Simulation summary

With DFT-r2SCAN, we obtain for Al$_{2}$Cu$_{3}$Pd in C2/m a nearest neighbours (Cu–Cu) of 2.45 Å, a nearest neighbours (Cu–Al) of 2.50 Å and a nearest neighbours (Pd–Al) of 2.59 Å. Calculations on half-Heusler FeSbTi with DFT-r2SCAN yield an electrons per atom (filled shells, Sb 5p) of 3.9 and a band centre from the Fermi level (filled shells, Sb 5p) of -3.79 eV. With DFT-HSE06, we obtain for Cs$_{4}$S$_{5}$Sb$_{2}$ in Cm a computed band gap of 3.10 eV. With r²SCAN+rVV10, we obtain for Tl2Sn2S5 in C2/c a nearest neighbours (Sn–S) of 2.43 Å and a nearest neighbours (Tl–S) of 3.07 Å. With DFT-r2SCAN, we obtain for 119Sn Mössbauer spectroscopy of Er$_{6}$Ni$_{2}$Sn in Immm a mean isomer shift against CaSnO3 or SnO2 of 1.78 mm/s. With r²SCAN+rVV10, we obtain for EuK$_{2}$Se$_{5}$Si in P2$_{1}$/c a mean Bader charge (K) of 0.81 e, a mean Bader charge (Eu) of 1.49 e, a mean Bader charge (Si) of 2.22 e and a mean Bader charge (Se) of -1.07 e. Calculations on Ca$_{2}$CeP$_{4}$Th in P2/m with r²SCAN+rVV10 yield a field gradient Vzz (Th) of 9.92 ×10²¹ V/m², a field gradient's asymmetry (Th) of 0.07, a quadrupole coupling size (Th) of 746 MHz and a highest NQR line (Th) of 223 MHz. Calculations on Tl2PbHfTe4 in C2/c with r²SCAN+rVV10 yield a nearest neighbours (Hf–Te) of 2.87 Å, a nearest neighbours (Pb–Te) of 3.20 Å and a nearest neighbours (Tl–Te) of 3.34 Å. Calculations on CF$_{2}$Y$_{2}$ in P$\bar{3}$m1 with r²SCAN+SOC yield a valence spin splitting of 0.00 meV, a valence spin splitting coefficient α of 0.00 eV Å, a conduction spin splitting of 0.00 meV and a conduction spin splitting coefficient α of 0.00 eV Å. With r²SCAN+rVV10, we obtain for SbTeY in I4/mmm a volume of 28.1 Å³/atom. With DFT-r2SCAN, we obtain for Cu$_{3}$LaZn$_{2}$ in Cmmm an elastic constant (C44) of 55.4 GPa, an elastic constant (C55) of 41.5 GPa and an elastic constant (C66) of 39.1 GPa. Calculations on Na2Er2B2TeO10 in P21/c with DFT-r2SCAN yield a quadrupole coupling size (B) of 2.63 MHz, a highest NQR line (B) of 1.35 MHz, a field gradient Vzz (Te) of 15.5 ×10²¹ V/m² and a field gradient's asymmetry (Te) of 0.29. Calculations on LiAgCl2 in I-42d with DFT-r2SCAN yield an energy above hull of 24 meV/atom, a cohesive energy of 3.09 eV/atom and a density of 3.32 g/cm³. Calculations on MgScY$_{4}$ in P4/mmm with DFT-r2SCAN yield a states at the Fermi level of 0.98 per eV per atom. With r²SCAN+SOC, we obtain for barium yttrium oxide in Cmcm a valence spin splitting of 0.00 meV, a valence spin splitting coefficient α of 0.00 eV Å, a conduction spin splitting of 0.00 meV and a conduction spin splitting coefficient α of 0.00 eV Å. With DFT-r2SCAN, we obtain for BaCuGe in P213 a states at the Fermi level of 0.40 per eV per atom. With DFT-r2SCAN, we obtain for Sr3Ag2Ge3 in Cmcm a formation energy of -0.53 eV/atom. Calculations on Cu3Cr4Se8 in Imm2 with DFT-r2SCAN yield a computed band gap of 0.00 eV. With DFT-r2SCAN, we obtain for Al$_{4}$Pd$_{2}$Rh in Cmmm a resistivity times mean free path along worst axis of 17.1 ×10⁻¹⁶ Ω m². Calculations on barium chlorophosphate in P6$_{3}$/m with DFT-r2SCAN yield a field gradient Vzz (P) of 0.58 ×10²¹ V/m², a field gradient's asymmetry (P) of 0.13, a field gradient Vzz (Cl) of 2.66 ×10²¹ V/m², a field gradient's asymmetry (Cl) of 0.00, a quadrupole coupling size (Cl) of 5.26 MHz and a highest NQR line (Cl) of 2.63 MHz. Calculations on CrNa$_{2}$O$_{24}$P$_{6}$Ti$_{3}$ in P1 with r²SCAN+U yield a net magnetic moment of 0.06 μB/atom. With DFT-r2SCAN, we obtain for C18H16BrNO2 in P-1 a r2SCAN gap without the coupling of 3.06 eV. Calculations on F$_{8}$HgLaNa$_{2}$ in P$\bar{1}$ with DFT-r2SCAN yield a site moments (Hg) of 0.33 μB. With DFT-r2SCAN, we obtain for InMg$_{2}$Zn in P4/mmm an electrons per atom (filled shells, Zn 3d) of 10, a band centre from the Fermi level (filled shells, Zn 3d) of -7.53 eV, an electrons per atom (filled shells, In 5s) of 1.7, a band centre from the Fermi level (filled shells, In 5s) of -5.73 eV, an electrons per atom (filled shells, In 5p) of 3.5 and a band centre from the Fermi level (filled shells, In 5p) of -2.86 eV.